Computed values

According to r2SCAN molecular dynamics, the recoil ejection of O from the surface of hydroxylated monoclinic HfO2(-111), with 2.3 terminal OH and 2.3 bridging OH per nm² (kick along the outward normal to the O atom, which has 3 O-Hf bonds to the surface and lies 1.75 Å below the highest atom, 1.31 nm² cell at 0 K, one trajectory after a recoil of 10.97 eV) has a magnetic moment from the spin density inside the O's atomic spheres at a simulation time of 4.77 fs of 0.00 μB, a magnetic moment from the spin density inside the O's atomic spheres at a simulation time of 10.07 fs of 0.00 μB, a magnetic moment from the spin density inside the O's atomic spheres at a simulation time of 15.37 fs of 0.00 μB, a magnetic moment from the spin density inside the O's atomic spheres at a simulation time of 23.38 fs of 0.68 μB, a magnetic moment from the spin density inside the O's atomic spheres at a simulation time of 32.38 fs of 1.06 μB and a magnetic moment from the spin density inside the O's atomic spheres at a simulation time of 42.88 fs of 1.15 μB.

At the r2SCAN molecular dynamics level, the recoil ejection of O from the surface of O/TiN(100) at a coverage of 16.8 atoms/nm² on the initially bare surface (10.56 eV O recoil perpendicular to and away from the surface, site 3.24 Å below the outermost atom, 2 O–Ti surface bonds, cell area 0.71 nm², 0 K, one run) shows a magnetic moment from the spin density inside the O's atomic spheres at a simulation time of 59.4 fs of 1.24 μB, a magnetic moment from the spin density inside the O's atomic spheres at a simulation time of 74.39 fs of 1.26 μB and a magnetic moment from the spin density inside the O's atomic spheres at a simulation time of 89.49 fs of 1.32 μB.